r2SCAN+rVV10 gives YGaI₄ (space group C2/m) a formation energy from the elements of -1.43 eV/atom. HSE06+D3(BJ) predicts that NbV₃O₁₀ (space group Pm) has a formation energy from the elements of -2.34 eV/atom. rVV10 gives H₂ScBr₅ (space group P1) a formation energy from the elements of -1.15 eV/atom. DFT-PBEsol predicts that InAlB2P4 (space group Pmm2) has a formation energy from the elements of -0.10 eV/atom. mBEEF predicts that V₂AlO (space group P6₃/mmc) (remark: doubtful: it includes the strain energy of another functional's geometry) has a formation energy from the elements of -1.14 eV/atom. r2SCAN+rVV10+SOC gives Cd2SeTe (space group P3m1) a formation energy from the elements of -0.59 eV/atom. SG4 gives CaIrSn₃ (space group I4mm) a formation energy from the elements of -0.45 eV/atom. DFT (LDA) gives Ba₂IrNi (space group R3m) (remark: doubtful: it includes the strain energy of another functional's geometry) a formation energy from the elements of -0.16 eV/atom. DFT (r2SCAN) gives Be2Cd2SeTe3 (space group Fmm2) a formation energy from the elements of -0.52 eV/atom. DFT (r2SCAN) gives Ga₃InN₃As (space group P3m1) a formation energy from the elements of -0.35 eV/atom. DFT-PBEsol gives HfAuZn2 (space group F-43m) a formation energy from the elements of -0.32 eV/atom. DFT-PBEsol predicts that SnSi3 (space group Cm) has a formation energy from the elements of 0.10 eV/atom. DFT (r2SCAN) predicts that Mg₂Ti₄CN (space group P3̄m1) has a formation energy from the elements of -0.80 eV/atom. hybrid DFT (HSE06) predicts that ordered Al₁.₅In₀.₅S₃ (space group Cm) has a formation energy from the elements of -1.06 eV/atom. PET-MAD-S 1.6 (machine-learned potential) predicts that BaAg₂GaGe (space group I4̄m2) has a formation energy from the elements of -0.27 eV/atom. optB88-vdW gives AlB2-type tantalum diboride (space group P6/mmm) (remark: doubtful: it includes the strain energy of another functional's geometry) a formation energy from the elements of -0.63 eV/atom. As measured, it has a formation enthalpy of -209.2 kJ/mol (hexagonal, 298 K). rev-vdW-DF2 gives In₃Al₂As₃Sb₂ (space group R3m) (remark: doubtful: it includes the strain energy of another functional's geometry) a formation energy from the elements of -0.18 eV/atom. r2SCAN+rVV10 predicts that Ni2Ag3 (space group R-3m) has a formation energy from the elements of 0.28 eV/atom. PET-MAD-S 1.6 (machine-learned potential) gives MgCdSSe (space group P4/mmm) a formation energy from the elements of -1.10 eV/atom. DFT-PBEsol gives Na₂SrOsO₆ (space group Fm3̄m) a formation energy from the elements of -1.59 eV/atom. hybrid DFT (HSE06) gives CsRbLi₂Sn₂S₄ (space group Cm) (remark: doubtful: it relaxed to a cell whose proportions differ from the given one's by over 8%) a formation energy from the elements of -1.03 eV/atom. PET-OMat-S (machine-learned potential) gives Ba₂AlGa₃Se₈ (space group Pm) a formation energy from the elements of -1.15 eV/atom. PBEsol+SOC predicts that NaIrTe₂ (space group P6₃/mmc) (remark: doubtful: it includes the strain energy of another functional's geometry) has a formation energy from the elements of -0.40 eV/atom. r2SCAN+rVV10 gives PbB₂GeO₆ (space group R3̄) a formation energy from the elements of -2.17 eV/atom. MS2 predicts that KLi2Bi (space group Pmmn) has a formation energy from the elements of -0.49 eV/atom. SevenNet-0 (machine-learned potential) gives La₂RuCuC (space group P4/mmm) a formation energy from the elements of -0.17 eV/atom. PET-OMAD-S (machine-learned potential) gives ordered CdTe₀.₇₅S₀.₂₅ (space group P4̄3m) a formation energy from the elements of -0.42 eV/atom. DFT-PBEsol gives IrGaS (space group Pmn2₁) a formation energy from the elements of -0.48 eV/atom. DFT (r2SCAN) predicts that Ti₄TaCo₃ (space group P4/mmm) has a formation energy from the elements of -0.21 eV/atom. DFT (r2SCAN) gives La₄Zr₄BiPb₃ (space group I4mm) a formation energy from the elements of -0.58 eV/atom. DFT (LDA) predicts that MgSnP₂ (space group I4̄2d) has a formation energy from the elements of -0.30 eV/atom. PET-OMat-S (machine-learned potential) predicts that BaAuCuGe₂ (space group I4̄m2) has a formation energy from the elements of -0.40 eV/atom.